DFT results

Cs3RbBr4 in Im-3m (on the lattice of Cs3RbCl4) was studied in HSE06@PBE, where its calculated direct gap Eg,dir equals 5.766 eV.
Within r²SCAN, BiNbO4 in P2/c, #13 is found to have an average electron effective mass of 1.25 m_e.
Nb3Cr5 in Im-3m, #229 was studied in PET-OMat-S (machine-learned potential), where its polycrystalline longitudinal sound velocity equals 5.985 km/s, its polycrystalline transverse sound velocity equals 2.877 km/s and its Debye temperature derived from elastic moduli equals 398.0 K.
C23H11F5O2S2 in P-1, #2 was studied in MS0, where its calculated band gap equals 1.68 eV.